RuCo2Cu [I-4m2], (100) surface, 5.3 Å film
functional: rMS-RPBEl
magnetization M: 1.43 μ_B/atom

orthorhombic scandium nickel silicide ScNiSi3 [Cmmm], (100) face, 7.6 Å film
functional: vdW-DF-cx
electronic DOS in a window of about ±0.2 eV centered on the Fermi energy: 0.486 states/eV per atom

monoclinic Mg3Al2GeO8 [Cm], neutral O-site vacancy (site 3 of 8), 28-atom cell, from the pure elements
functional: hybrid DFT (HSE06)
remark: doubtful: it includes the strain energy of another functional's geometry
E_f: 3.73 eV

HfRuPtSi2 [I-4m2]
functional: OFR2
remark: doubtful: it includes the strain energy of another functional's geometry
formation energy per atom: -0.76 eV per atom